Simulation summary

At the PBEsol level, Va(Sb)[0] in ThSbTe (space group P4/nmm) (24 atoms per supercell, pure elements as reference) (remark: doubtful) shows a defect formation enthalpy ΔH_f of 1.49 eV.

At the PET-MAD-S 1.6 (machine-learned potential) level, Hf(Ti)[0] in Hf2ZrTi2N5 (space group C2/m) (30 atoms per supercell, pure elements as reference) shows a defect formation enthalpy ΔH_f of 0.05 eV.